{"formula": "a-SiO2 (4.1 OH/nm²)", "case": "band of the O-H stretch of hydrogen-bonded OH bonded to Si (the lower in wavenumber of 2 such; one mode per cell) at the reacting site after the step O-H* + SiH3(NiPr2) → O-SiH3* + HNiPr2, 1.5 nm² cell", "xc": "r²SCAN+rVV10", "remark": "one small patch, and a learned potential made the glass; the product may have lower forms", "bond length averaged over the stretching bonds [Å]": 0.979, "longitudinal Cartesian force constant between the bonded atoms [eV/Å²]": 40.8, "hydrogen-to-oxygen distance in the hydrogen bond [Å]": 1.68}